{"formula": "CaRhN", "sg": "P4/mmm", "xc": "r2SCAN+D3(BJ)-ATM", "atomic volume [Å^3/atom]": 15.9}
{"formula": "C6NbTi5", "sg": "P-3m1", "case": "-1.5% axial strain in the [0001] direction", "xc": "DFT-HSE06", "mean density of states in a window of roughly ±0.4 eV centred on EF [states/eV per atom]": 0.158, "energy difference ΔE with respect to the unstrained lattice [meV atom⁻¹]": 3.776, "uniaxial stress (tension positive) [GPa]": -7.803}